dissociation of adsorbed Ta(CH₃O)₄ into adsorbed Ta(CH₃O)₃ and CH₃O on Al-terminated Al₃Ta(110) with 10.8 preadsorbed O atoms per nm², lateral cell area: 1.4 nm²; rev-vdW-DF2 (remark: the layer has a lower arrangement that the search missed; the barrier may be too high, as the path starts above the reactants' lowest state; the saddle has no imaginary mode on a rigid slab; the surface itself rearranges; counts from the reactant's rearranged layer; the barrier may be too low, as DFT didn't follow the whole path); Ta-O bond length in the transition state (breaking bond) 2.81 Å; q_ads(TS), net Bader charge -1.44 e; ZPE(TS) − ZPE(reactant state) -0.03 eV